DFT results

hexagonal Ti3Pd2PtIn3 [P-62m] by WC (remark: doubtful: it includes the strain energy of another functional's geometry) -> enthalpy of mixing ΔH_mix from the P-62m end members TiPdIn and TiPtIn 29.60 meV per atom